DFT results

the scandium ruthenium arsenide Sc₆RuAs₂ (P6̄2m) was studied in r²SCAN, where its Im ε_inter at ħω = 0.5 eV equals 58, its Im ε_inter at ħω = 0.75 eV equals 43, its Im ε_inter at ħω = 1 eV equals 28, its Im ε_inter at ħω = 1.25 eV equals 26, its Im ε_inter at ħω = 1.5 eV equals 23 and its Im ε_inter at ħω = 2 eV equals 10.
NiRhPt intermetallic (I4mm) was studied in r²SCAN, where its Im ε_inter at ħω = 3 eV equals 13 and its Im ε_inter at ħω = 5 eV equals 4.9.
Within r²SCAN, the barium lanthanum silver silicide BaLaAgSi₃ (Fmmm) is found to have an Im ε_inter at ħω = 3 eV of 14 and an Im ε_inter at ħω = 5 eV of 8.4.
Within r²SCAN, Sc₆TeSe₃S₂ (C2/m) is found to have an Im ε_inter at ħω = 0.5 eV of 58, an Im ε_inter at ħω = 0.75 eV of 36, an Im ε_inter at ħω = 1 eV of 24, an Im ε_inter at ħω = 1.25 eV of 16, an Im ε_inter at ħω = 1.5 eV of 12 and an Im ε_inter at ħω = 2 eV of 5.3.
Within r²SCAN, Zr₃Ir₂PdZnGa₂ (Amm2) is found to have an Im ε_inter at ħω = 3 eV of 16 and an Im ε_inter at ħω = 5 eV of 12.
Fe₂Ni₅Al intermetallic (I4/mmm) was studied in r²SCAN, where its Im ε_inter at ħω = 0.5 eV equals 58, its Im ε_inter at ħω = 0.75 eV equals 43, its Im ε_inter at ħω = 1 eV equals 41, its Im ε_inter at ħω = 1.25 eV equals 33, its Im ε_inter at ħω = 1.5 eV equals 29 and its Im ε_inter at ħω = 2 eV equals 24.
Within r²SCAN, the calcium rhodium silicide CaRh₃Si₂ (P6/mmm) is found to have an Im ε_inter at ħω = 0.5 eV of 11, an Im ε_inter at ħω = 0.75 eV of 11, an Im ε_inter at ħω = 1 eV of 27, an Im ε_inter at ħω = 1.25 eV of 20, an Im ε_inter at ħω = 1.5 eV of 21 and an Im ε_inter at ħω = 2 eV of 15.
Cu₇Ag intermetallic (Cmmm) was studied in r²SCAN, where its Im ε_inter at ħω = 3 eV equals 6.5 and its Im ε_inter at ħω = 5 eV equals 6.3.
the strontium iridium zinc germanide Sr₂Ir₄ZnGe₃ (P4̄m2) was studied in r²SCAN, where its Im ε_inter at ħω = 0.5 eV equals 57, its Im ε_inter at ħω = 0.75 eV equals 43, its Im ε_inter at ħω = 1 eV equals 30, its Im ε_inter at ħω = 1.25 eV equals 27, its Im ε_inter at ħω = 1.5 eV equals 22 and its Im ε_inter at ħω = 2 eV equals 20.
the nickel niobium sulfide Ni₂Nb₉S₆ (P6̄2m) was studied in r²SCAN, where its Im ε_inter at ħω = 3 eV equals 14 and its Im ε_inter at ħω = 5 eV equals 9.3.
Within r²SCAN, the barium silver aluminum germanide Ba₂Ag₃Al₄Ge (P4̄m2) is found to have an Im ε_inter at ħω = 0.5 eV of 95, an Im ε_inter at ħω = 0.75 eV of 58, an Im ε_inter at ħω = 1 eV of 27, an Im ε_inter at ħω = 1.25 eV of 20, an Im ε_inter at ħω = 1.5 eV of 18 and an Im ε_inter at ħω = 2 eV of 15.
Zr₃NbIn₂ intermetallic (Cmmm) was studied in r²SCAN, where its Im ε_inter at ħω = 0.5 eV equals 49, its Im ε_inter at ħω = 0.75 eV equals 43, its Im ε_inter at ħω = 1 eV equals 36, its Im ε_inter at ħω = 1.25 eV equals 29, its Im ε_inter at ħω = 1.5 eV equals 27 and its Im ε_inter at ħω = 2 eV equals 27.
Within r²SCAN, TmIr intermetallic (Pm3̄m) is found to have an Im ε_inter at ħω = 0.5 eV of 124, an Im ε_inter at ħω = 0.75 eV of 79, an Im ε_inter at ħω = 1 eV of 47, an Im ε_inter at ħω = 1.25 eV of 31, an Im ε_inter at ħω = 1.5 eV of 20 and an Im ε_inter at ħω = 2 eV of 10.
Within r²SCAN, the cerium indium germanide Ce₂InGe₂ (P4/mbm) is found to have an Im ε_inter at ħω = 0.5 eV of 45, an Im ε_inter at ħω = 0.75 eV of 33, an Im ε_inter at ħω = 1 eV of 29, an Im ε_inter at ħω = 1.25 eV of 26, an Im ε_inter at ħω = 1.5 eV of 24 and an Im ε_inter at ħω = 2 eV of 22.
TaPd5As (P4/mmm) was studied in r²SCAN, where its Im ε_inter at ħω = 0.5 eV equals 60, its Im ε_inter at ħω = 0.75 eV equals 37, its Im ε_inter at ħω = 1 eV equals 25, its Im ε_inter at ħω = 1.25 eV equals 25, its Im ε_inter at ħω = 1.5 eV equals 26 and its Im ε_inter at ħω = 2 eV equals 33.
Within r²SCAN, Hf₃Ni₈Cu intermetallic (R3m) is found to have an Im ε_inter at ħω = 3 eV of 14 and an Im ε_inter at ħω = 5 eV of 8.2.
Within r²SCAN, TiNb3 (Fm-3m) is found to have an Im ε_inter at ħω = 3 eV of 18 and an Im ε_inter at ħω = 5 eV of 13.
Within r²SCAN, SrAgIn₂ intermetallic (R3̄m) is found to have an Im ε_inter at ħω = 3 eV of 15 and an Im ε_inter at ħω = 5 eV of 4.5.
Within r²SCAN, ScHfCoCu (F-43m) is found to have an Im ε_inter at ħω = 3 eV of 9.4 and an Im ε_inter at ħω = 5 eV of 10.
the scandium rhodium aluminum silicide Sc₃RhAl₃Si₂ (P6̄2m) was studied in r²SCAN, where its Im ε_inter at ħω = 0.5 eV equals 20, its Im ε_inter at ħω = 0.75 eV equals 9.9, its Im ε_inter at ħω = 1 eV equals 21, its Im ε_inter at ħω = 1.25 eV equals 23, its Im ε_inter at ħω = 1.5 eV equals 21 and its Im ε_inter at ħω = 2 eV equals 23.
Within r²SCAN, the lanthanum aluminum oxide La₉Al₃O₂ (P3̄m1) is found to have an Im ε_inter at ħω = 3 eV of 6.8 and an Im ε_inter at ħω = 5 eV of 8.2.
Within r²SCAN, Ca2Pt4CuGe3 (P-4m2) is found to have an Im ε_inter at ħω = 3 eV of 8.2 and an Im ε_inter at ħω = 5 eV of 6.5.
the strontium rhodium phosphide Sr₂Rh₇P₆ (P4̄2₁m) was studied in r²SCAN, where its Im ε_inter at ħω = 3 eV equals 13 and its Im ε_inter at ħω = 5 eV equals 6.4.
Within r²SCAN, BaLaNi₂ intermetallic (Amm2) is found to have an Im ε_inter at ħω = 3 eV of 11 and an Im ε_inter at ħω = 5 eV of 4.3.